According to rev-vdW-DF2, solid FeTi2(OiPr)9Cl (molecular crystal in P-1 with Z = 2 in the primitive cell, ordered approximant of a disordered structure) has a shortest intermolecular carbon–hydrogen contact distance of 2.82 angstrom and a min. intermol. C-C dist. of 3.45 angstrom.